Simulation summary

Within DFT (PBEsol), Co2PtCu (Cm) is found to have a formation energy per atom of 0.03 eV/atom.
Within PET-OMAD-S (machine-learned potential), VGe2Sb (P3m1) (remark: doubtful: it includes the strain energy of another functional's geometry) is found to have a formation energy per atom of 0.31 eV/atom.
When Ge3N4 (phase not stated) is measured, the formation enthalpy is -65.3 kJ/mol (298 K). Within PW91, beta-Ge3N4 (remark: doubtful: it includes the strain energy of another functional's geometry) is found to have a formation energy per atom of 0.00 eV/atom.
Mo3NbS8 (Pmm2) was studied in DFT (LDA) (remark: doubtful: it includes the strain energy of another functional's geometry), where its formation energy per atom equals -1.13 eV/atom.